DFT results

PBEsol predicts that LuAlTa₂N₄O₂ in Fmm2, no. 42 has a theoretical band gap of 0.0 eV.
DD-r2SCANH gives CaPb₃Ge₂O₈ in C2, no. 5 (under uniaxial strain of -1% in the [010] direction) a theoretical band gap of 4.8 eV.
HSE06 gives MgSc₂SnO in P4/mmm, no. 123 a theoretical band gap of 0.0 eV.
HSE03+SOC gives Zr₅WZn₂ in I4/mmm, no. 139 ((110) biaxial strain, ε = -3%) a theoretical band gap of 0.0 eV.
WC predicts that Sn₃Pb₃STe₅ in Cm, no. 8 has a theoretical band gap of 0.2 eV.
HSE06 predicts that CuNbO₃ in C2/m, no. 12 (under uniaxial strain of +3% in the [100] direction) has a theoretical band gap of 2.4 eV. Experimentally, unstrained CuNbO3 (monoclinic, C2/m) has a band gap of 2.0 eV.
HSE06 gives Ba₂AuN in R3m, no. 160 a theoretical band gap of 1.4 eV.
HSE06 predicts that Ge3Si2C in P3m1 (-3% uniaxial strain along [0001]) has a theoretical band gap of 0.0 eV.
HSE06 predicts that GdVO₄ in I4₁/amd, no. 141 ((100) biaxial strain, ε = +0.75%) has a theoretical band gap of 4.4 eV.
HSE06 gives Ra2LaOsO6 in Fm-3m (+3% biaxial strain in the (001) plane) a theoretical band gap of 1.9 eV.
GW (G0W0@HSE06) predicts that HgSnF₆ in R-3, no. 148 (lattice fixed to that of HgVF₆) has a theoretical band gap of 6.4 eV.
HSE06 gives MgHgTe₂ in Fdd2, no. 43 a theoretical band gap of 1.6 eV.
HSE06 predicts that Ag₃AlS₄ in I-42m, no. 121 (lattice fixed to that of Cu₃AlS₄) has a theoretical band gap of 0.0 eV.
r2SCAN predicts that RbScGaF7 in Amm2 (-2.4% uniaxial strain along [001]) has a theoretical band gap of 5.9 eV.
MS1 gives MnAu2Sn in Fm-3m (+0.75% uniaxial strain along [111]) a theoretical band gap of 0.0 eV.
rVV10 predicts that NbCo2 in P63/mmc has a theoretical band gap of 0.0 eV. As measured, NbCo2 (MgCu2 type, Fd-3m) has a band gap of 0 eV (a metal, no gap).
LDA gives CaLiGe in P6₃/mmc, no. 194 a theoretical band gap of 0.0 eV.
HSE06 predicts that Ru₂Pt₃Ag₃ in Pmm2, no. 25 has a theoretical band gap of 0.0 eV.
HSE06 gives HgSe in P3₂21, no. 154 (under uniaxial strain of +2.4% in the [1-100] direction) a theoretical band gap of 2.1 eV. Measurements on unstrained HgSe (F-43m) find a band gap of 0.0 eV (zero-gap material).
HSE06 predicts that monoclinic MnGeO₃ (ferromagnetic (001) planes stacked antiferromagnetically) has a theoretical band gap of 2.5 eV.
GW (G0W0@HSE06) predicts that B8N2AsP3Sb2 in C2 has a theoretical band gap of 2.1 eV.
optPBE-vdW gives LaIrC2 in P41 a theoretical band gap of 0.0 eV.
MS-B86bl predicts that AuSe2Br6 in P-1 (at 4 GPa) has a theoretical band gap of 0.0 eV.
PBEsol predicts that MnCo7 in P-6m2 (remark: doubtful) has a theoretical band gap of 0.0 eV.